First-principles data

According to PBE, the (0001) surface of alpha-quartz SiO2 (space group P3121) (7.3 Å film) (remark: doubtful: it includes the strain energy of another functional's geometry) has a surface formation energy of 2.23 J m-2. In the lab, SiO2 (quartz, P3121) shows a mean surface energy of 0.78 J/m² (powder).
At the PBEsol level, a (110)-oriented tetragonal ordered Hf0.5Ti0.5N surface (space group P4/mmm) (6.6 Å film) shows a DOS within ~0.2 eV of EF of 0.411 states/eV per atom.
According to LDA, tetragonal TiRuO4 (space group P-42_1m) has a DOS within ~0.4 eV of EF of 0.516 states/eV per atom.
At the r2SCAN level, orthorhombic PtAgCuZn (space group Pmm2) shows a lattice constant a of 2.779 Å, a cell parameter along the b axis of 3.835 Å, a c-axis length of 5.424 Å, a theoretical density of 12.41 g/cm3, an average nearest-neighbor distance of 2.596 Å and a separation of the closest pair of atoms of 2.534 Å.